Crystal; Case; Functional; Remark; H binding energy, EF at the valence band top of InP, reference interstitial H 9.1 Å into InP, positive when bound [eV]
•In≡P2O dangling bond with an added H, near the Al₂O₃/InP(001) interface with In termination; 0.3 Å inside InP from interface 2, where its bottom cation-terminated (001) surface meets Al₂O₃; HSE06; "one site in one model; the defect moves or rebonds away from this site; a lower structure may be missing; a form with H as a separate proton is probably lower; not checked against measurements"; -1.09